Calculated properties

Compound  Theory  Remark  Reaction energy for separately adsorbed reactants and products [eV]
reaction Mo(N(CH3)2)2* → Mo(CH3NCH2)(N(CH3)2)* + H* on Mo(111)  rev-vdW-DF2  this method puts whole depositions too far uphill  -0.17
surface reaction Al(CH3)3Cl* + Cu* → Al(CH3)2Cl* + Cu(CH3)* on the Al-terminated (001) surface of θ-CuAl2  rev-vdW-DF2  this method puts whole depositions too far uphill; the surface itself rearranges  -0.41